the gas-phase reaction SeH(nPr) → Se + C3H8 by ωB97M(2)//PBE0-D3(BJ) (remark: not checked against measurements) -> reaction enthalpy at 298 K 157.2 kJ mol⁻¹
free pair of neutral krypton atoms, lowest electronic state found, spin-unrestricted by scalar-relativistic CCSD(T) (remark: unlike r2SCAN's) -> net unpaired electron count at an internuclear distance of 1.2 Å 0.00
glassy InGaZnO4, O atom (bonded to 2 In, 1 Ga and 1 Zn; 2.97 Å from the defect) at an O vacancy holding two H (charge 0; as two H on metals; the missing O was bonded to 1 Ga and 3 Zn; nearest metals Zn at 1.7 Å, Zn at 1.9 Å, Zn at 2.5 Å, Ga at 3.1 Å and In at 3.4 Å) by DFT (r2SCAN) (remark: not checked against measurements; a learned potential made the glass; with the core hole its sign may differ) -> initial-state chemical shift of the O 1s binding energy from its mean in the defect-free film 0.27 eV, initial-state contribution to the O 1s binding energy shift, referenced to the same atom with no defect present -0.11 eV
the reaction Ti(N(CH3)2)2(NH2)(Cp)* → Ti(N(CH3)2)(NH2)(Cp)* + N(CH3)2* on N/Ti-terminated TiN(100) by r²SCAN+rVV10//rev-vdW-DF2 (remark: this method puts whole depositions too far uphill) -> energy change of the surface reaction, each species adsorbed on its own -0.56 eV
amorphous SiO2 with 4.1 OH per nm², reaction [C2H3O2]* + Ru(dmbd)(CO)3 → [C2H3O2]Ru(dmbd)(CO)2* + CO (Ru(dmbd)(CO)3 = tricarbonyl(2,3-dimethylbutadiene)ruthenium) at a full inhibitor layer of acetic acid (bound by AcOH + OH* → C2H3O2* + H2O; 3.4 per nm²), less one molecule per cell,, 1.45 nm² cell, gas at 10 Pa by transition-state theory on ωB97M-V//r²SCAN+rVV10 (remark: not checked against measurements; an unconfirmed saddle; one patch of a glass that a learned potential made; the slab has a lower form; with estimated vibrations) -> log₁₀ of the net reaction rate per surface site (s⁻¹) at 150 °C, side reactions ignored -12.9, log₁₀ of the net reaction rate per surface site (s⁻¹) at 250 °C, side reactions ignored -10.6, log₁₀ of the net reaction rate per surface site (s⁻¹) at 350 °C, side reactions ignored -8.9
regular Si-O bond near the a-HfO2/a-SiO2 interface, 1.3 Å into the amorphous SiO2 from interface 1, total charge 0, reaction: Si-O + HF → Si-F + H-O by hybrid DFT (HSE06) (remark: one path at one site in one model; an end point may not be fully relaxed; the path dips below its start; not checked against measurements) -> energy of the reaction-path starting point relative to the neutral site and HF at infinite separation 0.12 eV
lead-doped o-HfO2 (Pbcn), dopant content 6.25% of cation sites, compensating oxygen-vacancy content 3.12% of oxygen sites, stress-free, one quasi-random Hf30Pb2O62 cell by r²SCAN+rVV10 (remark: not checked against measurements) -> total energy relative to the ferroelectric orthorhombic phase (Pca21) 76.1 meV per formula unit
amorphous In-Zn mixed oxide with a molar In-to-Zn ratio of 1:1, O atom (bonded to 3 In and 1 Zn; 2.67 Å from the defect) at an O vacancy holding two H (charge +2; as one H on metal and a hydroxyl; the missing O was bonded to 3 In and 1 Zn; nearest metals Zn at 1.9 Å, In at 2.2 Å, In at 2.2 Å, In at 2.7 Å and Zn at 3.3 Å) by LAK on r²SCAN geometries (remark: such values missed their lab check; a learned potential made the glass; the structure isn't a minimum in HSE06; the sign means little, as η is near 1) -> C_Q (e²qQ/h) of ¹⁷O 2.49 MHz